Calculations on manganese substituted for silicon at the (111) twin boundary in MnP-structured NiSi (most energetically favourable site, 1 impurity atom per 1.14 nm²) with DFT-r2SCAN yield a shortest Mn-Ni distance from the solute of 2.42 Å, a shortest Mn-Si distance from the solute of 2.64 Å, a net Bader charge of the Mn solute of 0.79 e, a Hirshfeld magnetic moment of the Mn solute of 3.86 Bohr magnetons and a Voronoi volume of the Mn solute of 13.7 Å^3.